[r2SCAN with spin–orbit coupling] Cl6 Hg2 Mn1 (No. 12): magnetic anisotropy constant = 0.013 MJ/m³, magnetic anisotropy energy = 0.017 meV per magnetic atom